Simulation summary

BaCd2 (P6/mmm) by r2SCAN (remark: doubtful: it relaxed to a cell whose proportions differ from the given one's by over 8%) -> average volume per atom 33.7 Å3/atom
CeMnNiGe2 (I-4m2) by MACE-MPA-0 (machine-learned potential) -> average volume per atom 17.5 Å3/atom